| Compound | Space group | Method | Remark | Energy of mixing from NbMo2Ir and NbMo2Rh in the Ama2 structure [meV/atom] |
|---|---|---|---|---|
| RhIrMo<sub>4</sub>Nb<sub>2</sub> | Pm, No. 6 | HSE06 hybrid DFT | doubtful: it includes the strain energy of another functional's geometry | -2.165 |